First-principles data

At the rev-vdW-DF2 level, the band of the symmetric Si-Cl stretch of Cl bonded to Si (mixed with the skeletal bend at Si bonded to C, two Cl and O; one mode per cell) at the reacting site after the step O-H* + Si(nPr)Cl3 → O-Si(nPr)Cl2* + HCl on a-SiO2 surface at a coverage of 4.1 OH/nm² (1.5 nm² surface cell) (remark: such values missed their lab check in r2SCAN+rVV10; one small patch, and a learned potential made the glass; the product may have lower forms; less sure, as it couples to atoms that were held) shows a harmonic frequency of 485 cm^-1. At the optB88-vdW//rev-vdW-DF2 level, the elementary step Mo(OH)Cl4* + * → MoOCl4* + H* on tetragonal MoSi2(112) with Si termination (remark: this method puts whole depositions too far uphill; the surface itself rearranges) shows a reaction energy for separately adsorbed reactants and products of -0.09 eV. At the r2SCAN meta-GGA level, an O atom (bonded to 2 Ga and 2 Zn; 3.64 Å from the defect) at an O vacancy (charge +2; the missing O was bonded to 2 Ga and 2 Zn; nearest metals Ga at 2.2 Å, Ga at 2.4 Å, Zn at 2.5 Å, Zn at 2.7 Å and Ga at 3.0 Å) in amorphous Ga-Zn oxide (Ga:Zn = 5:1) (remark: not checked against measurements; a learned potential made the glass; includes a lasting rearrangement of the glass; without the cell's charged background, about 0.2 eV higher per unit of positive charge; with the core hole its sign may differ) shows an initial-state contribution to the O 1s binding energy shift from the average over O atoms in the defect-free film of 0.76 eV and a defect-induced initial-state shift in the O 1s binding energy of the same atom of 0.39 eV. At the r2SCAN+rVV10 level, polar orthorhombic ZrO2 (space group Pca2_1) with 3.12% of the cations replaced by Lu and 3.12% by Nb (fully relaxed, one Zr30LuNbO64 SQS, uniform switching through the tetragonal P4_2/nmc structure) (remark: not checked against measurements) shows a ΔEsw (switching barrier) of 39.2 meV per formula unit, an energy of the switched state relative to the initial state, with the dopant sites unchanged of -1.3 meV per formula unit and a spontaneous polarization Ps (half the switched charge along c) of 53.6 μC cm⁻². At the rev-vdW-DF2 level, interstitial B in the subsurface of Co/Si-terminated CoSi(100) (1.3 B atoms/nm², lowest-energy site 2.15–4.3 Å below the surface) (remark: this method missed its lab check on pure metals; the clean slab may be magnetic; metastable, as a structure with a displaced host atom lies lower) shows a solution energy of boron with respect to gaseous BH3 less 3/2 H2 (exothermic negative) of 1.14 eV. At the r2SCAN meta-GGA level, an O atom (bonded to 1 In, 2 Ga and 1 Zn; 2.56 Å from the defect) at an O vacancy holding two H (charge 0; as two H on metals; the missing O was bonded to 2 Ga and 1 Zn; nearest metals Ga at 1.9 Å, Zn at 1.9 Å, Ga at 2.2 Å, Ga at 2.8 Å and In at 3.6 Å) in non-crystalline In–Ga–Zn oxide with [In]:[Ga]:[Zn] = 2:1:1 (remark: such values missed their lab check; a learned potential made the glass; includes a lasting rearrangement of the glass; the sign means little, as η is near 1) shows an oxygen-17 quadrupolar coupling C_Q of 2.82 MHz and a quadrupole asymmetry parameter η of 0.91. At the HSE06 on r2SCAN geometries level, AlN (aluminum nitride) (space group P63mc) (WZ, [2-1-10] tension, other σij = 0) (remark: on a coarse k-mesh that may miss the band edges) shows a band gap at the r2SCAN maximum stress of 4.26 eV. At the RPBE ΔSCF on r2SCAN+rVV10 geometries level, a surface Mo atom (bonded to 10 Mo, and to N of the adsorbate; 0.1 Å above the adsorbate-free surface's top heavy atom; one of 2 alike) beside the adsorbed product of the step N2H4 → NHNH2* + H* (N2H4 dissociates at a bond to H) on bare (110)-oriented molybdenum surface (adsorbed at an areal density of 0.89/nm²) (remark: the product may have lower forms) shows an EB(Mo 3d5/2) (EF = 0, calibrated to one experimental line) of 227.75 eV and a Mo 3d5/2 relative binding energy (substrate line set to zero) of -0.14 eV. At the PBEsol ΔSCF on r2SCAN+rVV10 geometries level, an O atom (in OS; bonded to S, and to Si of the surface) of reacted SOCl2 (split into OS (on Si) and 2 × Cl (on Si)) on clean Si(100)-p(2×2) with buckled dimers (adsorbed at an areal density of 0.85/nm²) (remark: not checked against measurements; other products may be lower) shows a chemical shift ΔEb of the oxygen 1s binding energy relative to oxygen bonded to sulfur in SOCl2 vapour of -2.87 eV. According to rev-vdW-DF2, an adsorbate layer of SiH on Mo3Si(110) with Si termination (supercell area of 1.35 nm²) (remark: not checked against measurements; at best metastable in rev-vdW-DF2) has an average formation energy per adsorbate at a coverage of 14.8 nm⁻², relative to gas-phase SiH4 and H2 of -0.14 eV. According to RPBE//rev-vdW-DF2, SiClCH3(ads) → SiCH3(ads) + Cl(ads) on Si-terminated RhSi(011) (MnP type, axes b < a < c) has an activation barrier relative to the adsorbed reactant of 0.19 eV. According to transition-state theory on r2SCAN+rVV10, the reaction O-H* + HfCp(NMe2)3 → O-Hf(C5H5)(NMe2)2* + HNMe2 (HfCp(NMe2)3 = (cyclopentadienyl)tris(dimethylamido)hafnium) at a full inhibitor layer of butanoic acid (bound by nPrCOOH + OH* → C4H7O2* + H2O; 5.0 per nm²) on amorphous HfO2 with 6.7×10¹⁴ OH/cm² (supercell area 1.19 nm², p_gas = 10 Pa) (remark: not checked against measurements; from a constrained structure, not a true saddle; one patch of a glass that a learned potential made; the final products' energy is unknown; with estimated vibrations) has a log10 of net reaction events per site per second at 150 °C, disregarding competing reactions of -100.0, a log10 of net reaction events per site per second at 250 °C, disregarding competing reactions of -82.2 and a log10 of net reaction events per site per second at 350 °C, disregarding competing reactions of -70.2. According to GGA-PBEsol, polar orthorhombic ZrO2 (space group Pca2_1) with 12.5% of the cations replaced by La and 12.5% by Nb (relaxed lattice parameters and positions (zero stress), one Zr24La4Nb4O64 SQS, no configurational averaging) (remark: not checked against measurements; the polar phase is strongly distorted; uncertain, as one strain is very soft) has an arithmetic mean of the Voigt and Reuss bulk moduli of 120 GPa and a GH of 38 GPa. According to r2SCAN+rVV10, tetrakis(dimethylamido)hafnium adsorbed on a full inhibitor layer of methoxytrimethylsilane (bound by SiMe3(OMe) → SiC4H11O* + ½ H2; 2.5 per nm²) on Ru (0001), bare (surface cell area 1.57 nm²) (remark: not checked against measurements) has a molecular adsorption energy (negative if bound) of -0.74 eV. At the PBEsol ΔSCF on r2SCAN geometries level, S on O's site next to a vacancy of O in beta-Ga2O3 (space group C2/m) (charge +2, on the O site with 4 Ga at 1.87 to 2.07 Å and the O site with 3 Ga at 1.84 to 1.94 Å, atom: S with 4 Ga at 2.23 to 2.85 Å and 4 O at 2.81 to 2.85 Å, part of the defect) (remark: such values missed their lab check, which had only other elements) shows a S 2p core-level binding energy shift relative to substitutional S on the O site in charge state 0 of 0.91 eV. According to transition-state theory on optB88-vdW//r2SCAN+rVV10, the reaction Hf(NMe2)4 → C8H23HfN4* + H* (by C-H scission; Hf(NMe2)4 = tetrakis(dimethylamido)hafnium) at a full inhibitor layer of HCOOH (bound by HCOOH → CHO2* + ½ H2; 7.4 per nm²), less one molecule per cell, on bare W(110) (1.48 nm² cell, gas at 10 Pa) (remark: not checked against measurements; assumes that the H is carried off; with estimated vibrations) has a log10 of net reaction events per site per second at 150 °C, disregarding competing reactions of -6.4, a log10 of net reaction events per site per second at 250 °C, disregarding competing reactions of -6.5 and a log10 of net reaction events per site per second at 350 °C, disregarding competing reactions of -6.5. According to B2GP-PLYP-D3(BJ)//ωB97X-D3(BJ), gas-phase ZnF homolysis to Zn and F (remark: not checked against measurements) has a BDE at 0 K of 2.93 eV. According to rev-vdW-DF2//r2SCAN+rVV10, tetrakis(dimethylamido)hafnium adsorbed on a full inhibitor layer of butylamine (bound by BuNH2 → C4H10N* + ½ H2; 6.1 per nm²), less one molecule per cell, on Cu (111), bare (surface cell area 1.48 nm²) (remark: not checked against measurements) has a molecular adsorption energy (negative if bound) of -0.53 eV. At the RPBE + Boltzmann transport level, CaCu5-type Cu5Sr (space group P6/mmm) (remark: the same calculation in r2SCAN missed its lab check) shows a phonon-limited electrical resistivity along a at 673 K of 30.5 micro-ohm cm, an electron-phonon resistivity at 673 K along [001] of 13.8 micro-ohm cm and a direction-averaged phonon-limited resistivity at 673 K of 21.7 micro-ohm cm. At the r2SCAN on r2SCAN+rVV10 geometries level, a surface Ir atom (bonded to 9 Ir, and to C and W of the adsorbate; 0.2 Å above the adsorbate-free surface's top heavy atom) beside reacted W(CO)6 (split into C4O4W (on Ir) and 2 × CO (on Ir)) on bare (111)-oriented iridium surface (adsorbed at an areal density of 0.98/nm²) (remark: other products may be lower) shows a Bader effective charge of iridium in the ground state of -0.05 e and a net Bader charge of the core-ionized iridium atom, core-hole charge included of -0.20 e. According to LAK + Boltzmann transport, CsCl-type RuAl(110) with an ordered adlayer of one O atom per primitive surface cell (minimal surface repeat unit) (remark: the same calculation in r2SCAN missed its lab check on pure metals; the layer's order was imposed; the layer has no moiré or disorder to scatter from) has a drift-momentum loss fraction 1 − p on electron scattering (specular = 0) of 0.428, a Δρ·d per surface, thick-film limit, averaged over current directions of 4.69 μΩ cm nm, a one surface's contribution to (ρ − ρ0)d in a thick film with current along [001] of 0.42 μΩ cm nm and a one surface's contribution to (ρ − ρ0)d in a thick film with current along [1-10] of 9.04 μΩ cm nm. According to PBE0-D3(BJ)/SMD//B3LYP-D4, the aqueous reaction Cl2 + GeH2(GeH3)2 → GeH2Cl(GeH3) + GeH3Cl (undissociated molecules at 1 mol/L in pure water, no explicit solvent) (remark: checked against only a few measurements) has a free energy of reaction ΔGr (T = 25 °C) of -294.6 kJ/mol. At the r2SCAN meta-GGA level, an O atom (neighbours Ga at 1.88 Å (which has 4 O), Zn at 2.04 Å (4 O), In at 2.11 Å (5 O), Zn at 2.37 Å (4 O); 2.05 Å from the defect) at an O vacancy (charge +2; the missing O was bonded to 2 In and 2 Zn; nearest metals Zn at 2.1 Å, In at 2.3 Å, In at 2.4 Å, Zn at 2.6 Å and Ga at 3.2 Å) in am-InGaZnO4 (remark: such values missed their lab check; a learned potential made the glass; the sign means little, as η is near 1) shows an oxygen-17 quadrupolar coupling C_Q of 3.43 MHz and a quadrupole asymmetry parameter η of 0.84. At the DFT-LDA level, wurtzite GaN with Yb on 16.7% of the cation sites (stress-free, one quasi-random Ga40Yb8N48 cell) (remark: not checked against measurements) shows a longitudinal acoustic velocity along c (open circuit) of 6.61 km s⁻¹.